harmonic transition-state theory on r2SCAN+rVV10//rev-vdW-DF2 gives H transfer to the surface (SiH$_{4}$* → SiH$_{3}$* + H*) on the Si-terminated (112) slab of tetragonal MoSi$_{2}$ with a preadsorbed F layer of 16.9 atoms nm⁻² (1.24 nm² cell) (remark: the same calculation in rev-vdW-DF2 missed its lab check on clean surfaces' barriers; the layer has a lower arrangement that the search missed; the surface itself rearranges; the layer rearranges into a higher form than its reference, and a lower one may exist; may include a further rebuilding of the surface) a log10 of the reactive uptake coefficient at 300 °C, excluding site blocking by the layer of -14.9.
harmonic transition-state theory on optB88-vdW//rev-vdW-DF2 predicts that Co(CO)$_{3}$(NO)* → Co(CO)$_{2}$(NO)* + CO* on the (100) face of CoSi, Co/Si-terminated, with 4.3 I nm⁻² preadsorbed (1.17 nm² cell) (remark: the same calculation in rev-vdW-DF2 missed its lab check on clean surfaces' barriers; the barrier may be far too high, as the top wasn't joined to the reactant; any barrier to entering the layer is left out; no saddle, as the path falls straight to the products; may be too fast, as any rise to the separated fragments isn't counted) has a log10 of the reactive uptake coefficient at 300 °C, excluding site blocking by the layer of 0.0.
harmonic transition-state theory on r2SCAN+rVV10//rev-vdW-DF2 predicts that the reaction Si3H8* → SiH3SiH2SiH2* + H* on Ru/Si-terminated CsCl-type RuSi(110) precovered with 7.2 Cl per nm² (0.97 nm² cell) (remark: the same calculation in rev-vdW-DF2 missed its lab check on clean surfaces' barriers; the barrier may be too high, as the path starts above the reactants' lowest state; the saddle has no imaginary mode on a rigid slab; the surface itself rearranges; the layer rearranges into a higher form than its reference, and a lower one may exist; any barrier to entering the layer is left out; the saddle is mainly another motion than the bond's breaking) has a log10 of the reactive uptake coefficient at 300 °C, excluding site blocking by the layer of 0.0.
harmonic transition-state theory on optB88-vdW//rev-vdW-DF2 predicts that the elementary step AlI$_{3}$* → AlI$_{2}$* + I* on IrAl(110) (Al/Ir termination, Ir precoverage 15.6 nm⁻²) (1.02 nm² cell) (remark: the same calculation in rev-vdW-DF2 missed its lab check on clean surfaces' barriers; may be too fast, as any rise to the separated fragments isn't counted) has a common logarithm of the reaction probability per molecule striking the surface from the gas at 300 °C of 0.0.
harmonic transition-state theory on RPBE//rev-vdW-DF2 predicts that the reaction CH3CH(CH3)OH* → CH3C(CH3)OH* + H* on Ru(0001) precovered with 1.9 chd per nm² (1.59 nm² cell, chd: 1,3-cyclohexadiene) (remark: any barrier to entering the layer is left out; may be too fast, as any rise to the separated fragments isn't counted) has a log10 of the reactive uptake coefficient at 300 °C, excluding site blocking by the layer of -16.1.
harmonic transition-state theory on optB88-vdW//rev-vdW-DF2 predicts that the reaction chd* → cyclo[CH2CHCHCHCHCH]* + H* on Mo(110) precovered with 2.3 acac per nm² (1.75 nm² cell, acac: acetylacetonate, chd: 1,3-cyclohexadiene) (remark: the same calculation in rev-vdW-DF2 missed its lab check on clean surfaces' barriers; the layer has a lower arrangement that the search missed; any barrier to entering the layer is left out; may be too fast, as any rise to the separated fragments isn't counted) has a log10 of the reactive uptake coefficient at 300 °C, excluding site blocking by the layer of 0.0.
harmonic transition-state theory on RPBE//rev-vdW-DF2 predicts that the splitting of adsorbed HCN into adsorbed CH and one N adatom on the Si-terminated (112) face of tetragonal WSi$_{2}$ precovered with nitrogen at an areal density of 12.1 atoms/nm² (1.24 nm² cell) (remark: the layer has a lower arrangement that the search missed; the barrier may be too high, as the path starts above the reactants' lowest state; the saddle has no imaginary mode on a rigid slab; the surface itself rearranges; counts from the reactant's rearranged layer; the top may be too high, as its layer is in a higher form than the reactant's; may include a further rebuilding of the surface; a lower path, on which other bonds change too, may exist; the barrier may be too low, as DFT didn't follow the whole path; any barrier to entering the layer is left out) has a log10 of the reactive uptake coefficient at 300 °C, excluding site blocking by the layer of -11.2.
harmonic transition-state theory on optB88-vdW//rev-vdW-DF2 gives the reaction N2H4* → 2 NH2* on Rh(111) precovered with 1.9 (EtCp) per nm² (1.57 nm² cell) (remark: the same calculation in rev-vdW-DF2 missed its lab check on clean surfaces' barriers; any barrier to entering the layer is left out) a log10 of the reactive uptake coefficient at 300 °C, excluding site blocking by the layer of 0.0.